Calculated properties

1. ordered Hf0.5Ti0.5Cr2 in Pmma, m/n superlattice, m = 2, n = 2: r2SCAN meta-GGA bulk modulus 206 GPa
2. intermetallic HfZr3Ti3In in P-6m2, m/n superlattice, m = 1, n = 1: PET-OMat-S (machine-learned potential) bulk modulus 92 GPa
3. intermetallic Pt10CdIn in Cmmm, m/n superlattice, m = 1, n = 1: SevenNet-0 (machine-learned potential) bulk modulus 204 GPa
4. indium bismuth selenide InBiSe2 in R-3m: PET-OMAD-S+D3(BJ) (machine-learned potential) bulk modulus 51 GPa
5. yuanjiangite (AuSn): DFT (PBEsol) bulk modulus 90 GPa
6. MgZnO2 in P3m1, 3 + 3 superlattice: HSE06 hybrid DFT bulk modulus 135 GPa
7. intermetallic Al2SnBi2 in I4/mmm: PET-OMAD-S (machine-learned potential) bulk modulus 55 GPa
8. TaMoCoRh in Pmmm: PET-OMat-S (machine-learned potential) bulk modulus 232 GPa